Formula  Space group  Case  Functional  Remark  out-of-plane strain normal to (001) [%]
EuCo2Si2  I4/mmm  -1% biaxial strain in the (001) plane  DFT (PBE)  -  0.948
RbCaInP2  P-4m2  +2.4% biaxial strain in the (001) plane  DFT (PBEsol)  -  -1.311
argutite (germanium dioxide)  -  -0.5% biaxial strain in the (001) plane  DFT (PBEsol)  -  0.309
TiTa2Nb2Ru5  P4/mmm  +3% biaxial strain in the (001) plane  DFT (r2SCAN)  -  -4.337
AuAlTeSe  P4/nmm  -0.5% biaxial strain in the (001) plane  rev-vdW-DF2  -  0.748
tetragonal perovskite SRO  I4/mcm  -0.75% biaxial strain in the (001) plane  DFT (PBEsol)  -  0.640
YTaO4  I-4m2  +0.8% biaxial strain in the (001) plane  DFT (r2SCAN)  -  -0.958
BaCu2PBr  I4mm  +3% biaxial strain in the (001) plane  DFT (PBE)  doubtful  -1.472
ordered Hf0.8Zr0.2N  I4/m  -0.8% biaxial strain in the (001) plane  DFT (r2SCAN)  -  0.319
TiNbCo4Al2  P-4m2  +0.5% biaxial strain in the (001) plane  DFT (PBE)  -  -0.540
aluminum tantalate  I-4m2  -3% biaxial strain in the (001) plane  DFT (PBE)  -  3.775
iron(II) sulfide  P4/nmm  -0.8% biaxial strain in the (001) plane  PBE+D3(BJ)  -  0.845
Li2SrNb2O7  I4/mmm  +2% biaxial strain in the (001) plane  DFT (PBEsol)  -  -2.615
Sc3P2  P4/m  -1% biaxial strain in the (001) plane  DFT (PBE)  -  0.746
Ruddlesden–Popper Li2SrTa2O7  I4/mmm  +1.2% biaxial strain in the (001) plane  DFT (PBE)  -  -1.411
lanthanum copper oxyselenide  P4/nmm  -1.6% biaxial strain in the (001) plane  DFT (PBEsol)  -  1.917
chalcopyrite lithium indium telluride  I-42d  +4.5% biaxial strain in the (001) plane  DFT (PBE)  -  -5.345
MnFe2Ni3  P4/mmm  -0.8% biaxial strain in the (001) plane  DFT (LDA)  -  0.795
MnFe3Ni12  P4/mmm  -1.6% biaxial strain in the (001) plane  DFT (PBEsol)  -  1.752
ZrNi4As2  P4_2/mnm  -2% biaxial strain in the (001) plane  DFT (PBEsol)  -  2.017
anatase-type ZrO2  I41/amd  -1% biaxial strain in the (001) plane  DFT (PBEsol)  -  1.349
tetragonal tungsten trioxide  P4/ncc  +1.2% biaxial strain in the (001) plane  DFT (r2SCAN)  -  -0.455
SnPb3O4  I4mm  +2.4% biaxial strain in the (001) plane  rev-vdW-DF2  -  -3.506
BaPbHf2O6  P4/mmm  +1.6% biaxial strain in the (001) plane  DFT (PBEsol)  -  -0.771
rutile-type cobalt(II) fluoride  -  -1.2% biaxial strain in the (001) plane  DFT (r2SCAN)  -  1.109
HfTiVN3  I4mm  -1.2% biaxial strain in the (001) plane  DFT (r2SCAN)  -  0.596
Fe3Pt2Co3  P-4m2  +0.5% biaxial strain in the (001) plane  DFT (PBE)  -  -0.607
ScTiCu2  P4/mmm  -1.2% biaxial strain in the (001) plane  DFT (PBEsol)  -  1.347
CoNiCu2  P4mm  -1.2% biaxial strain in the (001) plane  DFT (LDA)  -  1.560
Ca2HfMnBi4  P-4m2  +1.5% biaxial strain in the (001) plane  DFT (PBEsol)  -  -1.566
Sr2TiNbO6  P4/mmm  +3% biaxial strain in the (001) plane  DFT (PBE)  -  -1.570
ordered W0.5Mo0.5O3  P4/nmm  -0.5% biaxial strain in the (001) plane  DFT (r2SCAN)  -  0.552